Computed values

We ran HSE06 on the monoclinic ruthenium tetraphosphide (010) surface (9.3 Å thin film) and found that its electron affinity (EA) is 4.54 eV.
When the (100) surface plane of tetragonal PbSn$_4$S$_5$ (lead tin sulfide) in I4 (4.6 Å thin film) is calculated with HISS, the electron affinity (EA) is 3.91 eV.
We ran PBEsol on the (10$\bar{1}$1) surface plane of hexagonal SrBi$_2$O$_6$ (strontium bismuth oxide) in P6$_3$/mcm (6.6 Å thin film) and found that its electron affinity (EA) is 5.77 eV.
When the (10$\bar{1}$0) surface plane of hexagonal Cs$_3$AuO (caesium auride oxide) in P6$_3$/mmc (13.4 Å thin film) is calculated with r2SCAN, the electron affinity (EA) is 1.19 eV.
We ran PBEsol on the (010) surface of SnSi6C in Cm (3.6 Å film) and found that its electron affinity (EA) is 4.27 eV.
When the (010) surface of MgCdZn3Te5 in Cm (6.6 Å film) is calculated with WC, the electron affinity (EA) is 3.41 eV.
We ran N12 on the (010) surface plane of monoclinic Bi$_3$InSe$_6$ (bismuth indium selenide) in P2$_1$/m (6.2 Å thin film) and found that its electron affinity (EA) is 4.05 eV.
We ran LDA on the B1 strontium monosulfide (001) surface (14.9 Å thin film) and found that its electron affinity (EA) is 2.48 eV.